{"formula": "GeSiS2Se2", "sg": "No. 1", "case": "P1 order with 58% unlike pairs", "xc": "r2SCAN", "energy relative to the C2 ordering with 67% unlike pairs [meV atom⁻¹]": 0.947}
{"formula": "SeS2", "sg": "No. 5", "case": "P1 order with 33% unlike pairs", "xc": "PBE+D3(BJ)", "energy relative to the C2 ordering with 67% unlike pairs [meV atom⁻¹]": -11.02}
{"formula": "CdAl2Se2Te2", "sg": "No. 40", "case": "C2 order with 50% unlike pairs", "xc": "PW91", "remark": "doubtful: it includes the strain energy of another functional's geometry", "energy relative to the C2 ordering with 67% unlike pairs [meV atom⁻¹]": 45.65}